Q: What does vdW-DF-C09 give for a neutral F interstitial defect (F_i) in Cd1 Hg1 Se2 (P-4m2) (relative to the pure elements, supercell of 32 atoms) (remark: doubtful: it includes the strain energy of another functional's geometry)?
A: The energy of formation is -1.98 eV.

Task: estimate the RPBE result for the neutral Ti vacancy (V_Ti) (site 2 of 2) in C2 Si1 Ti4 Zn1 (P-6m2) (relative to the pure elements, supercell of 32 atoms) (remark: doubtful: it includes the strain energy of another functional's geometry).
Answer: energy of formation 4.58 eV

Q: What does PBE+D3(BJ) give for the neutral Ta vacancy (V_Ta) in S1 Se1 Ta1 (P6_3mc) (relative to the pure elements, supercell of 24 atoms)?
A: The energy of formation is 4.62 eV.

Q: What does DFT-r2SCAN give for the neutral Si vacancy (V_Si) (next to 1 Ge, 3 Mo, 2 Nb and 4 Si) in Ge3 Mo2 Nb2 Si5 (Amm2) (relative to the pure elements, supercell of 36 atoms)?
A: The energy of formation is 2.98 eV.

Task: estimate the PET-OMat-S (machine-learned potential) result for the neutral S vacancy (V_S) (site 1 of 3) in Cd6 S7 Zn1 (R3) (relative to the pure elements, supercell of 28 atoms).
Answer: energy of formation 2.55 eV

Task: estimate the SevenNet-l3i5 (machine-learned potential) result for the neutral Cu vacancy (V_Cu) (4-fold site) in Ba2 Cu3 Lu1 O6 (P4/mmm) (relative to the pure elements, supercell of 48 atoms).
Answer: energy of formation 0.64 eV

Q: What does DFT-PBE give for the neutral La vacancy (V_La) in NaCl-type lanthanum monoselenide (in the selenium-rich limit, using a cell of 32 atoms)?
A: The energy of formation is -2.13 eV.

Q: What does DFT-PBEsol give for the neutral Si vacancy (V_Si) in O4 Si1 Sn1 (Cmmm) (+2% equibiaxial strain parallel to (001) ({001} of the underlying tetragonal lattice), 24-atom simulation cell, pure elements as reservoirs)?
A: The energy of formation is 13.51 eV.

Task: estimate the DFT-PBE result for a neutral Al-on-As antisite (Al_As) in Al2 As1 P1 (P-4m2) (relative to the pure elements, supercell of 32 atoms).
Answer: energy of formation 3.78 eV

Q: What does rev-vdW-DF2 give for a neutral Se-on-S antisite (Se_S) in S1 Se1 W1 (P-6m2) (relative to the pure elements, supercell of 24 atoms)?
A: The energy of formation is 0.58 eV.

Q: What does r2SCAN+D3(BJ) give for the neutral Se vacancy (V_Se) (site 2 of 5) in Mo4 S3 Se5 (Cm) (relative to the pure elements, supercell of 24 atoms)?
A: The energy of formation is 2.99 eV.

Q: What does PBE+D3(BJ) give for the neutral Nb vacancy (V_Nb) in Nb1 S4 Ti1 (P-6m2) (relative to the pure elements, supercell of 24 atoms)?
A: The energy of formation is 5.91 eV.